First-principles data

1. Tl2TiCl2Br4 (C2/m), (110) surface, 11.5 Å film: HSE06 hybrid DFT average nearest-neighbor distance 2.626 angstrom, separation of the film's two opposite outermost atomic planes 9.124 angstrom, shortest nearest-neighbor distance 2.283 angstrom
2. ScNbGe (001) surface (P4/nmm), 22.1-Å-thick slab: SCAN+rVV10 density of electronic states g(E) within roughly 0.2 eV on either side of the Fermi level 0.862 states/eV per atom
3. In$_3$Ga$_2$P$_2$As$_3$ (Cm), C incorporated on the P sublattice (next to 2 Ga and 2 In), site fraction 1/6: r2SCAN meta-GGA substitution energy 3.2 eV
4. Hf9Zr3N5F (Cm), middle pair: HSE06 hybrid DFT density of electronic states g(E) within roughly 0.4 eV on either side of the Fermi level 0.380 states/eV per atom